aqueous oxidation of the Si-H bond of Si(NH2)3-H (a cluster model of hydrogen-rich nitride or polysilazane) by H2O2, multistep oxidation in 1 M etchant with 3 extra explicit solvent waters / PBE0-D3(BJ)/SMD//B3LYP-D4 (remark: this method missed its lab check) / Gibbs energy of the reactant complex relative to the separated reactants (25 °C): 4.0 kJ/mol / Gibbs energy of the first intermediate relative to the separated reactants (adduct, 25 °C): -15.6 kJ/mol / Gibbs energy of the second transition state relative to the separated reactants (H transfer, 25 °C): -6.4 kJ/mol / Gibbs energy of the second intermediate relative to the separated reactants (adduct, 25 °C): -6.0 kJ/mol / Gibbs energy of the third transition state relative to the separated reactants (Si-O forms, 25 °C): 48.5 kJ/mol / Gibbs energy of the third intermediate relative to the separated reactants (adduct, 25 °C): 42.7 kJ/mol
aqueous cleavage of the Si-O bond of SiH-O at a corner of the cage Si4O6, whose other corners bear H (a cluster model of hydrogen silsesquioxane) by HF with H3O⁺, microsolvated by 3 additional H2O, c(preassociated etchant) = 1 mol/L, associative path / ωB97M-V/SMD//B3LYP-D4 (remark: this method missed its lab check) / Gibbs energy barrier at 25 °C (largest rise from the reactants or any minimum reached first): 45.3 kJ/mol / log10 of the Eyring rate per bond in s⁻¹ (25 °C, 1 mol/L of preassociated etchant): 4.9